Calculated properties

In<sub>3</sub>Co<sub>3</sub>Ni<sub>2</sub> (No. 189)
functional: PBEsol
net moment: 0.49 μB/atom

Co<sub>2</sub>NbSi (No. 225)
functional: rMGGAC
net moment: 0.74 μB/atom

MnCo5Ga2 (I4/mmm), -2% biaxial strain in the (110) plane
functional: PBEsol
net moment: 1.10 μB/atom

Pd<sub>9</sub>Fe<sub>7</sub> (No. 139), biaxially strained by +1% in the (110) plane
functional: HSE06
remark: not the ground state
net moment: 0.26 μB/atom